First-principles data

compound, space group, case, theory, result
Hf3ZrMn2, "P4/mmm, No. 123", "Vac_Hf× defect (4-fold site), 24 atoms per supercell", PBEsol+DMFT, largest local d moment surviving at long times in the paramagnet 1.056 Bohr magnetons; largest instantaneous d-shell magnetic moment 2.167 Bohr magnetons
SrFeB, "P4/nmm, No. 129", "(100) facet, 9.2 Å thick film", PBEsol+DMFT, largest local d moment surviving at long times in the paramagnet 0.548 Bohr magnetons; largest instantaneous d-shell magnetic moment 1.768 Bohr magnetons; quasi-particle mass in units of the bare band mass 1.471